DFT results

When oxygen vacancy in low-density amorphous InGaZnO4 (4.75 g/cm³) (N = 168 atoms, sample 2) is calculated with HSE06 (relaxed in HSE06) (remark: a learned potential made the glass; not checked against measurements; the highest saddle's energy is only estimated), the long-range Em from the lowest-energy site in the +2 charge state is 1.82 eV.